Calculated properties

When monoclinic Li4InVO6 in Cm (biaxially strained by +0.5% in the (001) plane) is calculated with DFT-PBEsol, the d_max from O to its first coordination shell is 1.967 Å and the perpendicular strain ε⊥ along the (001) normal is -0.608 %.

When orthorhombic strontium tin oxide in Imma (+0.8% [100] uniaxial strain) is calculated with DFT-PBE, the d_max from O to its first coordination shell is 2.094 Å and the average lateral strain is -0.179 %.